First-principles data

[r2SCAN+rVV10] ZrCs₂Se₃ (Cmcm, #63): C11 = 31.3 GPa, C12 = 16.3 GPa, C13 = 10.2 GPa, C22 = 44.6 GPa, C23 = 15.0 GPa, C33 = 55.6 GPa
[r²SCAN] Ba₂AgB₂O₆ (C2/m, #12): C11 = 67.9 GPa, C12 = 47.9 GPa, C13 = 37.0 GPa, C22 = 203 GPa, C23 = 69.0 GPa, C33 = 123 GPa
[r²SCAN] Sc2VInC (P4/mmm): C11 = 242 GPa, C12 = 22.3 GPa, C13 = 58.3 GPa, C33 = 276 GPa, C44 = 87.8 GPa, C66 = 61.2 GPa
[r²SCAN] NbCo2Ru (P4/mmm): C11 = 306 GPa, C12 = 164 GPa, C13 = 158 GPa, C33 = 319 GPa, C44 = 167 GPa, C66 = 133 GPa
[r2SCAN+rVV10] InCs₆As₃ (P2₁/m, #11): C44 = 8.6 GPa, C55 = 13.6 GPa, C66 = 7.3 GPa, C15 = -1.6 GPa, C25 = 1.1 GPa, C35 = 0.1 GPa
[r²SCAN] PdBaSi (P2₁3, #198): C11 = 96.8 GPa, C12 = 53.2 GPa, C44 = 30.2 GPa
[r2SCAN+rVV10] Mg₂P₂Se₆ (C2/m, #12): C11 = 93.7 GPa, C12 = 24.1 GPa, C13 = 5.8 GPa, C22 = 94.0 GPa, C23 = 6.1 GPa, C33 = 31.5 GPa
[r2SCAN+rVV10] Ge₂SeS (R3m, #160): C11 = 78.6 GPa, C12 = 22.7 GPa, C13 = 19.1 GPa, C33 = 14.5 GPa, C44 = 9.0 GPa, C14 = -3.2 GPa
[r2SCAN+rVV10] La₈Sb₃PTe₄ (R3̄m, #166): C11 = 103 GPa, C12 = 31.8 GPa, C13 = 47.3 GPa, C33 = 84.9 GPa, C44 = 50.5 GPa, C14 = -22.2 GPa
[r2SCAN+rVV10] SnKSb (P6₃mc, #186): C11 = 52.6 GPa, C12 = 17.8 GPa, C13 = 15.1 GPa, C33 = 35.4 GPa, C44 = 16.3 GPa
[r2SCAN+rVV10] CuBaS₃ (P2₁, #4): C46 = -4.5 GPa
[r²SCAN] TaNbGe (Pnma): C11 = 335 GPa, C12 = 168 GPa, C13 = 102 GPa, C22 = 278 GPa, C23 = 134 GPa, C33 = 361 GPa